Relaxed structures from a DFT study of these cases:
- H2 adsorbed on amorphous Ta2O5 with 4.7 OH per nm², carrying the product of O-H* + Mo(NtBu)2(NMe2)2 → O-Mo(NtBu)2(NMe2)* + HNMe2
- the reaction Mo(NtBu)2(NMe2)* + H2 → MoH(NtBu)2* + HNMe2 on amorphous Ta2O5 with 4.7 OH per nm², carrying the product of O-H* + Mo(NtBu)2(NMe2)2 → O-Mo(NtBu)2(NMe2)* + HNMe2
- the reaction Mo(NtBu)2(NMe2)* + H2 → MoH(NtBu)(NHtBu)(NMe2)* on amorphous Ta2O5 with 4.7 OH per nm², carrying the product of O-H* + Mo(NtBu)2(NMe2)2 → O-Mo(NtBu)2(NMe2)* + HNMe2

They can include metastable forms and reference structures, such as a clean host or a free molecule. Learned potentials proposed many of the starting structures, and made any amorphous part.

A slab (C10H37MoN3O66Ta24), relaxed in r2SCAN+rVV10 with the first 49 atoms held:
141
Lattice="11.1278 0 0 -0.443 11.4116 0 0 0 32.5" pbc="T T F"
H 3.724 9.519 6
H 2.882 7.387 6.176
O 2.842 9.295 6.318
O 2.924 6.495 6.567
H 0.595 9.244 6.573
H 1.854 0.684 7.546
O 0.745 9.534 7.479
H 6.773 5.905 7.679
O 9.882 7.999 7.74
O 7.698 6.181 7.752
O 4.599 10.292 7.785
O 2.536 0.328 8.125
O 4.84 5.154 8.054
Ta 2.679 9.712 8.248
Ta 3.183 6.081 8.387
O 7.596 0.341 8.471
O 9.711 10.951 8.577
H 5.228 4.592 8.747
O 1.61 5.16 8.701
O 10.525 2.332 8.774
O 10.202 5.142 8.752
Ta 9.133 6.652 8.841
O 3.209 7.957 8.753
Ta 5.841 0.005 9.033
O 1.934 2.64 8.963
Ta 10.502 9.309 9.037
O 4.866 1.625 9.154
Ta 9.224 1.087 9.33
Ta 0.372 3.85 9.551
O 7.918 2.576 9.663
O 1.227 9.526 9.707
Ta 3.028 1.444 9.814
O 8.508 8.423 9.819
O 3.427 10.754 9.916
O -0.254 7.551 10.128
O 3.652 5.792 10.381
O 8.093 5.994 10.474
O 5.946 4.169 10.618
O 5.814 10.594 10.649
Ta 7.89 4.029 10.814
O 9.86 3.814 10.904
O 9.649 0.663 11.041
O 5.704 8.032 10.97
O 10.435 9.963 11.014
O 1.763 1.004 11.234
O 3.557 2.826 11.165
O 1.224 3.877 11.188
Ta 7.494 7.897 11.373
O 2.809 8.551 11.393
Ta 0.809 8.435 11.543
Ta 4.329 4.614 11.552
Ta 4.38 9.508 11.611
Ta 0.23 0.001 12.214
O 1.22 6.765 12.407
O 7.709 9.414 12.453
O 3.753 11.194 12.505
O -0.047 2.038 12.555
O 8.008 3.509 12.59
Ta 1.95 2.715 12.716
O 10.204 8.103 12.716
O 0.996 9.991 12.72
O 5.367 5.536 12.88
Ta 10.035 3.595 12.987
O 2.927 4.586 12.959
O 9.958 5.435 12.988
O 7.691 6.832 12.997
O 4.823 8.996 13.346
O 3.558 2.259 13.682
O 9.696 11.117 13.69
O 1.6 0.87 13.77
O 0.795 3.927 13.843
Ta 1.744 5.837 14.005
Ta 3.441 0.343 14.07
Ta 9.65 7.019 14.081
Ta 8.196 10.153 14.15
O 3.092 7.129 14.205
O 6.676 11.27 14.22
Ta 6.475 5.974 14.328
O 9.416 3.189 14.769
O 0.148 6.666 14.909
O 8.65 8.49 14.964
O 2.874 10.038 15.002
O 8.317 5.693 15.142
Ta 3.991 8.517 15.144
O 6.257 4.32 15.265
O 5.67 7.266 15.298
O 4.793 0.749 15.45
O 2.305 5.315 15.839
Ta 8 3.786 15.864
Ta 6.511 0.337 16.03
O 7.316 2.026 16.168
O 5.385 9.688 16.168
O 7.99 10.763 16.152
H 1.762 4.711 16.352
H 6.061 9.097 16.526
H 2.917 6.868 16.705
O 3.312 7.764 16.757
H 4.253 3.899 16.879
H 8.361 10.281 16.895
H 4.696 2.29 17.478
O 8.486 4.193 17.597
H 7.766 8.085 17.59
H 3.039 2.87 17.66
C 4.09 3.171 17.674
O 6.359 0.176 17.964
H 5.44 10.839 18.331
H 5.449 7.477 18.466
H 3.754 5.757 18.599
C 8.006 8.48 18.582
H 7.717 9.535 18.646
H 9.085 8.396 18.721
C 4.436 3.748 19.048
N 5.838 4.093 19.052
Mo 7.492 4.607 19.243
H 2.52 4.705 19.313
C 3.578 4.979 19.341
C 5.747 7.835 19.454
N 7.663 6.318 19.571
H 5.447 8.882 19.551
C 7.253 7.696 19.665
H 4.82 1.794 19.896
H 7.353 1.846 20.123
C 4.222 2.677 20.126
H 3.169 2.387 20.157
H 5.202 7.258 20.202
H 3.802 5.379 20.331
N 8.24 3.65 20.76
C 7.881 2.258 20.983
H 8.787 1.661 21.143
H 4.509 3.056 21.108
C 7.649 8.212 21.053
H 8.724 8.111 21.205
H 7.382 9.267 21.15
H 9.212 5.262 21.674
H 7.13 7.648 21.829
H 7.244 2.156 21.872
C 8.991 4.215 21.863
H 9.936 3.673 21.994
H 5.954 5.058 22.146
H 8.427 4.132 22.802
H 5.704 5.159 22.84

A slab (C10H35MoN3O66Ta24), relaxed in r2SCAN+rVV10 with the first 49 atoms held:
139
Lattice="11.1278 0 0 -0.443 11.4116 0 0 0 32.5" pbc="T T F"
H 3.724 9.519 6
H 2.882 7.387 6.176
O 2.842 9.295 6.318
O 2.924 6.495 6.567
H 0.595 9.244 6.573
H 1.854 0.684 7.546
O 0.745 9.534 7.479
H 6.773 5.905 7.679
O 9.882 7.999 7.74
O 7.698 6.181 7.752
O 4.599 10.292 7.785
O 2.536 0.328 8.125
O 4.84 5.154 8.054
Ta 2.679 9.712 8.248
Ta 3.183 6.081 8.387
O 7.596 0.341 8.471
O 9.711 10.951 8.577
H 5.228 4.592 8.747
O 1.61 5.16 8.701
O 10.525 2.332 8.774
O 10.202 5.142 8.752
Ta 9.133 6.652 8.841
O 3.209 7.957 8.753
Ta 5.841 0.005 9.033
O 1.934 2.64 8.963
Ta 10.502 9.309 9.037
O 4.866 1.625 9.154
Ta 9.224 1.087 9.33
Ta 0.372 3.85 9.551
O 7.918 2.576 9.663
O 1.227 9.526 9.707
Ta 3.028 1.444 9.814
O 8.508 8.423 9.819
O 3.427 10.754 9.916
O -0.254 7.551 10.128
O 3.652 5.792 10.381
O 8.093 5.994 10.474
O 5.946 4.169 10.618
O 5.814 10.594 10.649
Ta 7.89 4.029 10.814
O 9.86 3.814 10.904
O 9.649 0.663 11.041
O 5.704 8.032 10.97
O 10.435 9.963 11.014
O 1.763 1.004 11.234
O 3.557 2.826 11.165
O 1.224 3.877 11.188
Ta 7.494 7.897 11.373
O 2.809 8.551 11.393
Ta 0.817 8.416 11.545
Ta 4.326 4.611 11.553
Ta 4.375 9.52 11.608
Ta -0.204 11.399 12.215
O 1.231 6.73 12.371
O 7.715 9.406 12.468
O 3.762 11.22 12.505
O -0.047 2.024 12.553
O 8.003 3.515 12.585
Ta 1.943 2.719 12.713
O 10.238 8.097 12.744
O 1.004 9.983 12.716
O 2.919 4.606 12.949
O 5.38 5.498 12.898
Ta 10.042 3.59 12.967
O 9.953 5.436 12.998
O 7.704 6.835 13.006
O 4.828 9.025 13.343
O 3.552 2.305 13.709
O 9.708 11.103 13.697
O 1.623 0.874 13.76
O 0.776 3.927 13.809
Ta 1.729 5.842 14.016
Ta 3.468 0.382 14.076
Ta 9.662 7.011 14.097
O 2.98 7.261 14.197
Ta 8.201 10.157 14.164
O 6.715 11.315 14.237
Ta 6.488 5.961 14.336
O 9.407 3.155 14.736
O 0.169 6.626 14.946
O 8.666 8.485 14.975
O 2.882 10.097 15.026
Ta 3.978 8.553 15.127
O 8.34 5.697 15.157
O 6.29 4.336 15.329
O 5.634 7.258 15.253
O 4.822 0.808 15.456
O 2.464 5.168 15.708
H 3.148 4.497 15.784
Ta 8.063 3.784 15.879
Ta 6.525 0.364 16.051
O 5.395 9.724 16.129
O 7.347 2.045 16.232
O 7.992 10.747 16.179
H 6.038 9.133 16.539
H 3.02 6.902 16.781
O 3.379 7.805 16.787
H 8.359 10.25 16.915
H 7.469 7.859 17.422
H 4.787 3.74 17.532
O 8.735 4.159 17.553
H 4.718 5.497 17.758
O 6.325 0.188 17.976
H 9.814 8.414 18.064
C 4.438 4.535 18.194
H 3.348 4.488 18.256
H 5.338 10.897 18.34
C 7.12 8.142 18.42
H 6.86 9.205 18.434
H 6.224 7.561 18.65
C 9.473 8.694 19.063
H 9.25 9.765 19.082
Mo 8.187 4.786 19.321
N 8.573 6.489 19.438
C 8.226 7.888 19.449
H 5.111 2.212 19.514
N 6.483 4.468 19.464
C 5.051 4.377 19.588
H 10.288 8.505 19.763
H 4.76 6.467 20.094
H 3.626 2.875 20.225
C 4.71 2.996 20.159
H 7.885 2.158 20.528
C 4.552 5.484 20.52
N 9.116 3.85 20.75
H 3.472 5.395 20.66
C 7.745 8.276 20.85
H 7.495 9.339 20.884
H 6.86 7.696 21.116
C 8.633 2.559 21.211
H 5.136 2.881 21.158
H 10.473 5.368 21.239
H 9.463 1.845 21.266
H 5.04 5.412 21.493
H -0.116 3.726 21.64
C 10.147 4.399 21.609
H 8.525 8.077 21.587
H 8.188 2.64 22.213
H 9.779 4.516 22.638

A slab (C10H35MoN3O66Ta24), relaxed in r2SCAN+rVV10 with the first 49 atoms held:
139
Lattice="11.1278 0 0 -0.443 11.4116 0 0 0 32.5" pbc="T T F"
H 3.724 9.519 6
H 2.882 7.387 6.176
O 2.842 9.295 6.318
O 2.924 6.495 6.567
H 0.595 9.244 6.573
H 1.854 0.684 7.546
O 0.745 9.534 7.479
H 6.773 5.905 7.679
O 9.882 7.999 7.74
O 7.698 6.181 7.752
O 4.599 10.292 7.785
O 2.536 0.328 8.125
O 4.84 5.154 8.054
Ta 2.679 9.712 8.248
Ta 3.183 6.081 8.387
O 7.596 0.341 8.471
O 9.711 10.951 8.577
H 5.228 4.592 8.747
O 1.61 5.16 8.701
O 10.525 2.332 8.774
O 10.202 5.142 8.752
Ta 9.133 6.652 8.841
O 3.209 7.957 8.753
Ta 5.841 0.005 9.033
O 1.934 2.64 8.963
Ta 10.502 9.309 9.037
O 4.866 1.625 9.154
Ta 9.224 1.087 9.33
Ta 0.372 3.85 9.551
O 7.918 2.576 9.663
O 1.227 9.526 9.707
Ta 3.028 1.444 9.814
O 8.508 8.423 9.819
O 3.427 10.754 9.916
O -0.254 7.551 10.128
O 3.652 5.792 10.381
O 8.093 5.994 10.474
O 5.946 4.169 10.618
O 5.814 10.594 10.649
Ta 7.89 4.029 10.814
O 9.86 3.814 10.904
O 9.649 0.663 11.041
O 5.704 8.032 10.97
O 10.435 9.963 11.014
O 1.763 1.004 11.234
O 3.557 2.826 11.165
O 1.224 3.877 11.188
Ta 7.494 7.897 11.373
O 2.809 8.551 11.393
Ta 0.817 8.419 11.544
Ta 4.328 4.612 11.551
Ta 4.374 9.522 11.608
Ta -0.204 11.402 12.215
O 1.232 6.727 12.372
O 7.724 9.409 12.464
O 3.763 11.224 12.511
O -0.054 2.029 12.556
O 8 3.513 12.587
Ta 1.938 2.719 12.709
O 1.003 9.981 12.714
O 10.246 8.095 12.752
O 2.92 4.605 12.948
O 5.38 5.501 12.896
Ta 10.032 3.589 12.984
O 9.956 5.436 12.988
O 7.705 6.839 13.003
O 4.823 9.03 13.343
O 1.624 0.87 13.737
O 3.544 2.31 13.721
O 9.714 11.107 13.701
O 0.778 3.927 13.813
Ta 1.737 5.843 14.006
Ta 3.471 0.39 14.082
Ta 9.664 7.002 14.097
O 2.984 7.262 14.187
Ta 8.209 10.15 14.162
O 6.715 11.292 14.245
Ta 6.482 5.972 14.336
O 9.404 3.185 14.758
O 0.171 6.602 14.953
O 8.669 8.479 14.972
O 2.874 10.104 15.038
O 8.333 5.697 15.139
Ta 3.97 8.561 15.129
O 5.632 7.275 15.244
O 6.26 4.36 15.349
O 4.829 0.801 15.461
H 3.23 4.532 15.725
O 2.499 5.158 15.706
Ta 8.027 3.797 15.895
Ta 6.533 0.355 16.06
H 1.458 2.616 16.084
O 5.404 9.708 16.14
O 7.352 2.041 16.217
O 8.008 10.751 16.177
H 0.216 1.376 16.305
H 1.919 0.942 16.517
H 6.071 9.098 16.476
C 1.18 1.737 16.668
H 3.069 6.859 16.745
O 3.359 7.787 16.77
H 8.393 10.292 16.928
O 8.571 4.247 17.585
H 1.055 5.699 17.605
O 6.361 0.17 17.972
H 0.616 7.367 17.982
H 2.718 3.543 18.055
C 1.129 2.078 18.16
H 3.273 1.899 18.427
N 0.14 3.105 18.353
C 0.83 6.385 18.419
H 5.499 10.825 18.389
H 10.915 0.454 18.649
C 2.485 2.634 18.611
H 1.507 0.046 18.808
Mo 10.017 4.175 18.927
C 0.763 0.83 18.966
H 1.718 6.489 19.056
N 10.818 5.921 19.198
H 2.465 2.873 19.676
H 10.265 7.809 19.926
H 0.718 1.06 20.031
C 10.513 6.809 20.304
H 7.73 1.54 20.378
N 9.315 3.676 20.447
H 9.4 0.977 20.518
H 9.669 6.434 20.878
H 0.254 6.915 20.968
C 8.579 1.449 21.057
C 9.008 2.828 21.571
H 6.98 3.578 21.714
H 8.294 0.807 21.894
H -0.051 2.274 21.898
C 7.859 3.478 22.351
C 10.25 2.71 22.46
H 8.15 4.472 22.697
H 10.558 3.694 22.815
H 7.597 2.869 23.218
H 10.04 2.077 23.324

A slab (C10H35MoN3O66Ta24), relaxed in r2SCAN+rVV10 with the first 49 atoms held:
139
Lattice="11.1278 0 0 -0.443 11.4116 0 0 0 32.5" pbc="T T F"
H 3.724 9.519 6
H 2.882 7.387 6.176
O 2.842 9.295 6.318
O 2.924 6.495 6.567
H 0.595 9.244 6.573
H 1.854 0.684 7.546
O 0.745 9.534 7.479
H 6.773 5.905 7.679
O 9.882 7.999 7.74
O 7.698 6.181 7.752
O 4.599 10.292 7.785
O 2.536 0.328 8.125
O 4.84 5.154 8.054
Ta 2.679 9.712 8.248
Ta 3.183 6.081 8.387
O 7.596 0.341 8.471
O 9.711 10.951 8.577
H 5.228 4.592 8.747
O 1.61 5.16 8.701
O 10.525 2.332 8.774
O 10.202 5.142 8.752
Ta 9.133 6.652 8.841
O 3.209 7.957 8.753
Ta 5.841 0.005 9.033
O 1.934 2.64 8.963
Ta 10.502 9.309 9.037
O 4.866 1.625 9.154
Ta 9.224 1.087 9.33
Ta 0.372 3.85 9.551
O 7.918 2.576 9.663
O 1.227 9.526 9.707
Ta 3.028 1.444 9.814
O 8.508 8.423 9.819
O 3.427 10.754 9.916
O -0.254 7.551 10.128
O 3.652 5.792 10.381
O 8.093 5.994 10.474
O 5.946 4.169 10.618
O 5.814 10.594 10.649
Ta 7.89 4.029 10.814
O 9.86 3.814 10.904
O 9.649 0.663 11.041
O 5.704 8.032 10.97
O 10.435 9.963 11.014
O 1.763 1.004 11.234
O 3.557 2.826 11.165
O 1.224 3.877 11.188
Ta 7.494 7.897 11.373
O 2.809 8.551 11.393
Ta 0.817 8.421 11.543
Ta 4.328 4.61 11.551
Ta 4.374 9.523 11.606
Ta -0.202 11.402 12.214
O 1.229 6.725 12.36
O 7.724 9.41 12.459
O 3.755 11.228 12.502
O -0.052 2.029 12.557
O 8.003 3.514 12.588
Ta 1.938 2.724 12.712
O 10.246 8.099 12.75
O 1.006 9.986 12.714
O 2.918 4.611 12.944
O 5.383 5.484 12.905
Ta 10.035 3.592 12.981
O 9.959 5.438 12.985
O 7.701 6.838 13.004
O 4.824 9.041 13.343
O 3.549 2.316 13.713
O 9.719 11.105 13.704
O 1.624 0.88 13.754
O 0.782 3.928 13.821
Ta 1.741 5.854 14
Ta 3.476 0.396 14.076
Ta 9.666 7.003 14.095
O 2.968 7.292 14.171
Ta 8.213 10.148 14.156
O 6.734 11.307 14.235
Ta 6.483 5.967 14.342
O 9.409 3.182 14.755
O 0.173 6.608 14.949
O 8.671 8.476 14.97
O 2.875 10.12 15.049
O 8.34 5.696 15.139
Ta 3.965 8.571 15.127
O 5.624 7.275 15.235
O 4.855 0.81 15.428
O 6.275 4.363 15.372
H 3.183 4.5 15.743
O 2.524 5.2 15.693
Ta 8.047 3.8 15.904
Ta 6.546 0.361 16.052
H 1.702 2.611 16.085
O 5.402 9.716 16.13
H 10.822 1.077 16.168
O 7.375 2.041 16.231
O 7.983 10.716 16.174
H 6.074 9.107 16.459
H 3.074 6.857 16.726
H 2.77 1.347 16.769
O 3.355 7.789 16.762
H 0.296 11.188 16.767
H 8.374 10.251 16.918
C 2.086 2.167 17.005
C 0.112 0.621 17.067
H 2.652 2.925 17.55
O 8.631 4.24 17.588
H 1.096 5.382 17.643
H 10.417 0.258 17.686
C 0.931 1.642 17.861
O 6.337 0.176 17.962
N 0.071 2.747 18.199
H 0.873 7.005 18.304
H 5.458 10.836 18.369
C 1.012 5.95 18.568
H 2.136 0.173 18.892
Mo 10.064 3.869 18.899
C 1.481 1.01 19.142
H 1.957 5.864 19.121
N -0.103 5.484 19.379
H 2.052 1.744 19.714
H 0.667 0.641 19.767
H 7.91 1.027 19.867
H 9.609 0.582 20.082
N 9.324 3.248 20.354
H 10.749 7.278 20.427
C 8.709 0.914 20.602
C -0.22 6.212 20.627
H 10.072 5.836 21.213
H 0.701 6.121 21.218
H 8.418 0.144 21.322
C 8.975 2.238 21.324
H 6.889 2.822 21.341
H 11.042 1.79 21.792
C 7.708 2.701 22.051
C 10.134 2.091 22.315
H 7.88 3.657 22.546
H 7.414 1.966 22.803
H 10.325 3.04 22.82
H 9.894 1.338 23.068
